Computed values

scalar-relativistic r²SCAN predicts that an isolated pair of neutral Al and Y atoms (lowest electronic state found) has a splitting between the two lowest-energy electron configurations found (R = 1.2 Å) of 0.42 eV, a splitting between the two lowest-energy electron configurations found (R = 1.3 Å) of 0.79 eV, a splitting between the two lowest-energy electron configurations found (R = 1.4 Å) of 0.91 eV, a splitting between the two lowest-energy electron configurations found (R = 1.5 Å) of 0.87 eV, a splitting between the two lowest-energy electron configurations found (R = 1.6 Å) of 0.73 eV and a splitting between the two lowest-energy electron configurations found (R = 1.8 Å) of 0.32 eV.
scalar-relativistic r²SCAN predicts that a pair of neutral N and Hf atoms in vacuum (lowest electronic state found) has a splitting between the two lowest-energy electron configurations found (R = 0.8 Å) of 0.14 eV, a splitting between the two lowest-energy electron configurations found (R = 0.9 Å) of 0.12 eV, a splitting between the two lowest-energy electron configurations found (R = 1 Å) of 0.48 eV and a splitting between the two lowest-energy electron configurations found (R = 1.1 Å) of 0.95 eV.
scalar-relativistic r²SCAN predicts that a pair of neutral Ne and Y atoms in vacuum (lowest electronic state found) has a splitting between the two lowest-energy electron configurations found (R = 0.25 Å) of 0.41 eV, a splitting between the two lowest-energy electron configurations found (R = 0.3 Å) of 0.80 eV, a splitting between the two lowest-energy electron configurations found (R = 0.7 Å) of 0.62 eV, a splitting between the two lowest-energy electron configurations found (R = 0.8 Å) of 0.66 eV, a splitting between the two lowest-energy electron configurations found (R = 0.9 Å) of 0.26 eV and a splitting between the two lowest-energy electron configurations found (R = 1 Å) of 0.24 eV.
scalar-relativistic r²SCAN predicts that a pair of neutral Ne and Ni atoms in vacuum (lowest electronic state found) has a splitting between the two lowest-energy electron configurations found (R = 1.4 Å) of 0.61 eV, a splitting between the two lowest-energy electron configurations found (R = 1.5 Å) of 0.22 eV, a splitting between the two lowest-energy electron configurations found (R = 1.6 Å) of 0.01 eV, a splitting between the two lowest-energy electron configurations found (R = 1.8 Å) of 0.23 eV, a splitting between the two lowest-energy electron configurations found (R = 2 Å) of 0.19 eV and a splitting between the two lowest-energy electron configurations found (R = 2.2 Å) of 0.12 eV.
scalar-relativistic r²SCAN gives a pair of neutral Te and Bi atoms in vacuum (lowest electronic state found) a splitting between the two lowest-energy electron configurations found (R = 0.45 Å) of 0.63 eV, a splitting between the two lowest-energy electron configurations found (R = 0.6 Å) of 0.21 eV, a splitting between the two lowest-energy electron configurations found (R = 0.7 Å) of 0.22 eV, a splitting between the two lowest-energy electron configurations found (R = 0.8 Å) of 0.14 eV, a splitting between the two lowest-energy electron configurations found (R = 0.9 Å) of 0.25 eV and a splitting between the two lowest-energy electron configurations found (R = 1 Å) of 0.35 eV.
scalar-relativistic r²SCAN gives a pair of neutral Br and Cs atoms in vacuum (lowest electronic state found) a splitting between the two lowest-energy electron configurations found (R = 0.45 Å) of 0.79 eV, a splitting between the two lowest-energy electron configurations found (R = 0.6 Å) of 0.10 eV, a splitting between the two lowest-energy electron configurations found (R = 0.7 Å) of 0.74 eV, a splitting between the two lowest-energy electron configurations found (R = 0.8 Å) of 0.70 eV, a splitting between the two lowest-energy electron configurations found (R = 0.9 Å) of 0.67 eV and a splitting between the two lowest-energy electron configurations found (R = 1 Å) of 0.62 eV.
scalar-relativistic r²SCAN gives an isolated pair of neutral Ru and Os atoms (lowest electronic state found) a splitting between the two lowest-energy electron configurations found (R = 1 Å) of 0.18 eV, a splitting between the two lowest-energy electron configurations found (R = 1.1 Å) of 0.12 eV, a splitting between the two lowest-energy electron configurations found (R = 1.2 Å) of 0.37 eV, a splitting between the two lowest-energy electron configurations found (R = 1.3 Å) of 0.75 eV, a splitting between the two lowest-energy electron configurations found (R = 1.4 Å) of 0.17 eV and a splitting between the two lowest-energy electron configurations found (R = 1.5 Å) of 0.45 eV.
scalar-relativistic r²SCAN gives a pair of neutral Tc and Rh atoms in vacuum (lowest electronic state found) a splitting between the two lowest-energy electron configurations found (R = 0.35 Å) of 0.26 eV, a splitting between the two lowest-energy electron configurations found (R = 0.4 Å) of 0.34 eV, a splitting between the two lowest-energy electron configurations found (R = 0.45 Å) of 0.06 eV, a splitting between the two lowest-energy electron configurations found (R = 0.5 Å) of 0.18 eV, a splitting between the two lowest-energy electron configurations found (R = 0.6 Å) of 0.19 eV and a splitting between the two lowest-energy electron configurations found (R = 0.7 Å) of 0.11 eV.
scalar-relativistic r²SCAN gives an isolated pair of neutral Be and Xe atoms (lowest electronic state found) a splitting between the two lowest-energy electron configurations found (R = 0.6 Å) of 0.02 eV, a splitting between the two lowest-energy electron configurations found (R = 0.7 Å) of 0.19 eV, a splitting between the two lowest-energy electron configurations found (R = 0.8 Å) of 0.39 eV, a splitting between the two lowest-energy electron configurations found (R = 0.9 Å) of 0.61 eV, a splitting between the two lowest-energy electron configurations found (R = 1 Å) of 0.31 eV and a splitting between the two lowest-energy electron configurations found (R = 1.1 Å) of 0.10 eV.
scalar-relativistic r²SCAN gives an isolated pair of neutral Fe and Tc atoms (lowest electronic state found) a splitting between the two lowest-energy electron configurations found (R = 1 Å) of 0.21 eV, a splitting between the two lowest-energy electron configurations found (R = 1.1 Å) of 0.06 eV, a splitting between the two lowest-energy electron configurations found (R = 1.2 Å) of 0.10 eV, a splitting between the two lowest-energy electron configurations found (R = 1.3 Å) of 0.06 eV, a splitting between the two lowest-energy electron configurations found (R = 1.4 Å) of 0.08 eV and a splitting between the two lowest-energy electron configurations found (R = 1.5 Å) of 0.10 eV.
scalar-relativistic r²SCAN gives a pair of neutral Zr and Ba atoms in vacuum (lowest electronic state found) a splitting between the two lowest-energy electron configurations found (R = 1.2 Å) of 0.81 eV, a splitting between the two lowest-energy electron configurations found (R = 1.3 Å) of 0.77 eV, a splitting between the two lowest-energy electron configurations found (R = 1.4 Å) of 0.73 eV, a splitting between the two lowest-energy electron configurations found (R = 1.5 Å) of 0.89 eV, a splitting between the two lowest-energy electron configurations found (R = 1.6 Å) of 0.84 eV and a splitting between the two lowest-energy electron configurations found (R = 1.8 Å) of 0.43 eV.
scalar-relativistic r²SCAN gives a pair of neutral He and Cd atoms in vacuum (lowest electronic state found) a splitting between the two lowest-energy electron configurations found (R = 0.07 Å) of 0.26 eV, a splitting between the two lowest-energy electron configurations found (R = 0.1 Å) of 0.37 eV, a splitting between the two lowest-energy electron configurations found (R = 0.125 Å) of 0.44 eV, a splitting between the two lowest-energy electron configurations found (R = 0.15 Å) of 0.46 eV, a splitting between the two lowest-energy electron configurations found (R = 0.2 Å) of 0.51 eV and a splitting between the two lowest-energy electron configurations found (R = 0.25 Å) of 0.41 eV.